Simulation summary

Cu$_{3}$Mn (I4/mmm) by r²SCAN => electric field gradient (EFG) V$_{zz}$ at manganese nuclei 0.69 ×10²¹ V/m², electric field gradient asymmetry η at the manganese nucleus 0.00, magnitude of C$_{Q}$(Mn) 5.53 MHz, highest zero-field quadrupole resonance frequency of the Mn nuclei 1.66 MHz